Simulation summary

At the r²SCAN+D3(BJ) level, a (10-10)-oriented Al5V surface (P6322) (4.2 Å thick) (remark: doubtful) shows a DOS spin polarization near EF of 5.29 %.

According to LDA, the (100) surface of UNi2P2 (I4/mmm) (5.6 Å film) (remark: doubtful) has a DOS spin polarization near EF of 54.02 %.

At the PBEsol level, a (110) film of Al4Co5Fe (about 8 Å thick, with zinc in place of the outermost aluminum) (remark: doubtful) shows a DOS spin polarization near EF of -23.31 %.

At the HSE06 level, P replacing Sb (P_{Sb}) (next to 3 Ni, 1 Rh and 6 Ti) in NiRhTi2Sb2 (R3m) (on 1 of 8 sublattice sites) shows a DOS spin polarization near EF of 3.73 %, a total magnetization of the cell of 2.091 Bohr magnetons and a largest atomic spin magnetic moment of 1.293 Bohr magnetons.